DFT results

Hf<sub>2</sub>In<sub>2</sub>Rh<sub>3</sub> (R-3m); r2SCAN meta-GGA; interband contribution to ε<sub>2</sub> at 0.5 eV 27; interband contribution to ε<sub>2</sub> at 0.75 eV 32; interband contribution to ε<sub>2</sub> at 1 eV 28; interband contribution to ε<sub>2</sub> at 1.25 eV 23; interband contribution to ε<sub>2</sub> at 1.5 eV 17; interband contribution to ε<sub>2</sub> at 2 eV 19
Be<sub>23</sub>Ti<sub>6</sub> (Fm-3m); r2SCAN meta-GGA; interband contribution to ε<sub>2</sub> at 3 eV 14; interband contribution to ε<sub>2</sub> at 5 eV 7.1
AsScY (I4/mmm); r2SCAN meta-GGA; interband contribution to ε<sub>2</sub> at 3 eV 9.9; interband contribution to ε<sub>2</sub> at 5 eV 8.7
IrSi<sub>3</sub>Sr<sub>2</sub> (Fmmm); r2SCAN meta-GGA; interband contribution to ε<sub>2</sub> at 3 eV 11; interband contribution to ε<sub>2</sub> at 5 eV 4.8